DFT results

Compound & System & Functional & Remark & Molar enthalpy of sublimation at T = 298 K [kJ/mol] \\
\hline
solid Pd(C9H5F5NO)2 (C9H5F5NO has SMILES [O-]C(=Cc1ccccn1)C(F)(F)C(F)(F)F) & molecular crystal, space group P21/c, 2 formula units per primitive cell & PBE0-D4//rev-vdW-DF2 & the same calculation in rev-vdW-DF2 missed its lab check on differences between like compounds & 144.2 \\